First-principles data

| compound | symmetry | functional | result |
|---|---|---|---|
| YPd6Sn | P4/mmm | DFT-r2SCAN | EFG Vzz (Y) 0.73 ×10²¹ V/m²; yttrium electric field gradient (EFG) asymmetry parameter 0.00; EFG Vzz (Sn) -2.16 ×10²¹ V/m²; tin electric field gradient (EFG) asymmetry parameter 0.00 |
| PtAu2Sn4 | C2/m | DFT-r2SCAN | spectral position of the reflectivity minimum 580 nm; dip reflectivity R_dip 64 % |